At the r²SCAN+rVV10 level, substoichiometric polar Pca2_1 ZrO2 with uncompensated oxygen vacancies occupying 3.12% of the O sublattice (Zr32O62 cell, film with (001) orientation at 0% equibiaxial strain) shows a mean Born effective charge on Zr atoms of 5.29 e and a mean Born effective charge on O atoms of -2.73 e.